DFT results

IrRu2V [Imm2] by DFT (r2SCAN) => net magnetic moment μ 0.06 Bohr magnetons per atom